Simulation summary

ordered Cs₀.₅Li₀.₅BC₇ in Pmm2
functional: r²SCAN
net spin moment: 0.00 Bohr magnetons per atom

La5Bi2O12 in C2/m
functional: r2SCAN+rVV10
V/N: 16.5 Å³ per atom

Fe₄C₁₃O₁₂S₄ in P1̄
functional: r2SCAN+rVV10
formation enthalpy: -0.61 eV atom⁻¹

MgRuSi in P4/nmm
functional: LDA
formation enthalpy: -0.49 eV atom⁻¹

Gd₂C in P3̄m1, (101̄3) slab
functional: r²SCAN
surface energy γ: 1.07 J/m2

KNd₂Co₂Si₂ in I4/mmm
functional: r2SCAN+rVV10
bulk modulus: 22 GPa

Bi4Mn6O19 in I23
functional: SCAN
net spin moment: 0.55 Bohr magnetons per atom

γ-Ni₂SiO₄, (311) slab
functional: r²SCAN
surface energy γ: 1.90 J/m2

Sc₃SbTe₃ in Pm3̄m
functional: r2SCAN+rVV10
shear modulus G: 37 GPa
Young's modulus: 93 GPa

Zr₂Be₁₅Al₂ in R3̄m
functional: r²SCAN
bulk modulus: 126 GPa

ordered W₀.₅Mo₀.₅O₃ in R3
functional: r²SCAN
bulk modulus: 37 GPa

Ba₂Pt in P4₂/mnm
functional: r²SCAN
theoretical density: 5.96 g/cm3
E_hull (compound itself excluded from the hull): -35 meV/atom
cohesive energy of the solid: 3.97 eV atom⁻¹
total DOS at the Fermi energy: 0.35 per eV per atom

K₂MgNiSi₂O₇ in P312
functional: r2SCAN+U
theoretical density: 3.74 g/cm3
E_hull (compound itself excluded from the hull): 21 meV/atom

La₂N₃H₃ in Pnma
functional: r²SCAN
V/N: 12.0 Å³ per atom

BaLaYSnOS in P4/nmm
functional: r2SCAN+rVV10
formation enthalpy: -2.25 eV atom⁻¹

Ti3Ru5B2 in P4/mbm, (310) surface
functional: r²SCAN
surface energy γ: 2.67 J/m2

Y2HgMn4Te4O24 in P1
functional: r2SCAN+U
formation enthalpy: -1.78 eV atom⁻¹

Ag₂HgSnTe₂Se₂ in C2
functional: r2SCAN+rVV10
theoretical density: 6.53 g/cm3
E_hull (compound itself excluded from the hull): 39 meV/atom
cohesive energy of the solid: 2.82 eV atom⁻¹

BaRuRhGe2 in I-4m2, (001) surface, slab: large
functional: r²SCAN
r²SCAN adsorption energy of H: -0.03 eV
adsorption energy of CO calculated with the r²SCAN functional: -1.01 eV
E_ads(H) − E_ads(CO) (r²SCAN): 0.99 eV

Li₂MgGeSe₄ in I4̄2m, (105) slab
functional: r2SCAN+rVV10
surface energy γ: 0.61 J/m2

ZnAl₃ in Pm3̄m
functional: r²SCAN
net spin moment: 0.00 Bohr magnetons per atom

BaSrHfSnO₆ in F4̄3m, (210) slab
functional: r²SCAN
remark: may be polar
surface energy γ: 1.62 J/m2

La₂ScZrN₄ in Pmma
functional: r²SCAN
theoretical density: 6.76 g/cm3
E_hull (compound itself excluded from the hull): 78 meV/atom
cohesive energy of the solid: 6.33 eV atom⁻¹
total DOS at the Fermi energy: 0.23 per eV per atom

ZnH(OH) in Pna21
functional: r²SCAN
theoretical density: 3.49 g/cm3
cohesive energy of the solid: 3.03 eV atom⁻¹

Ti₆Ru₇Al in R3̄, (112̄0) slab
functional: r²SCAN
surface energy γ: 2.94 J/m2

CaB₂O₄ in I4̄
functional: HSE
theoretical smallest direct gap: 8.70 eV
theoretical density: 3.16 g/cm3
E_hull (compound itself excluded from the hull): 91 meV/atom
measured: CaB2O4 (calciborite, Pccn): density = 2.88 g/cm³ (measured specific gravity)

Cs₂NaCrF₆ in Fm3̄m
functional: r2SCAN+U
shear modulus G: 21 GPa
Young's modulus: 55 GPa

CsGaSe₂-mC64 in C2/c
functional: r2SCAN+rVV10
Wulff-shape surface energy Σγ_hkl A_hkl/ΣA_hkl: 0.37 J/m2
surface area fraction of the dominant form on the equilibrium crystal shape: 31 %
equilibrium morphology flatness: 1.41
crystal elongation from the Wulff construction: 1.02
sphericity (Wulff construction): 0.90
formation energy at a particle size of 5 nm: -1.086 eV atom⁻¹

HfZr₂Pd₂ in P4/nmm
functional: r²SCAN
theoretical density: 9.92 g/cm3
E_hull (compound itself excluded from the hull): 33 meV/atom
cohesive energy of the solid: 5.73 eV atom⁻¹
total DOS at the Fermi energy: 0.57 per eV per atom

ordered CsGaTe₀.₅Se₁.₅ in P1
functional: r²SCAN
shear modulus G: 5 GPa
Young's modulus: 14 GPa

Ta2CSe2 in P-3m1
functional: r²SCAN
formation enthalpy: -0.90 eV atom⁻¹

ordered Ba₀.₅Ca₀.₅YF₅ in I4/mmm
functional: r2SCAN+rVV10
net spin moment: 0.00 Bohr magnetons per atom